1. MgCdTe2 (magnesium cadmium telluride) (Amm2), +1% uniaxial strain along [010]: DFT (r2SCAN) median optical transition energy 5.069 eV, E_strain 0.206 meV per atom, uniaxial stress σ (positive in tension) 0.234 GPa
2. Al (Fm-3m), +1.12% shear strain between [001] and [110]: AM05 density of states within about 0.2 eV of the Fermi energy 0.380 states/eV per atom, mean Fermi velocity ⟨vF⟩ 14.76 10⁵ m/s